Benchmark for ScRu2 (P63/mmc)

Lattice constant c
- calculated, GGA-PBE: 8.628 Å
- calculated, r2SCAN meta-GGA: 8.63 Å
- measured: 8.525 Å (MgZn2 type (C14))

Band gap
- calculated, GGA-PBE: 0.00 eV
- calculated, GGA-PBEsol: 0.00 eV
- calculated, AM05: 0.00 eV
- calculated, r2SCAN meta-GGA: 0.00 eV
- calculated, SCAN: 0.00 eV
- calculated, r²SCAN+rVV10: 0.00 eV
- measured: 0 eV (C14, a metal, no gap)

Lattice constant a
- calculated, GGA-PBE: 5.132 Å
- calculated, r2SCAN meta-GGA: 5.1 Å
- measured: 5.195 Å (MgZn2 type (C14))

Superconducting temperature
- calculated, isotropic Eliashberg theory in PBEsol: 6.8 K
- calculated, anisotropic Eliashberg theory in PBEsol: 7.6 K
- measured: 1.67 K (C14)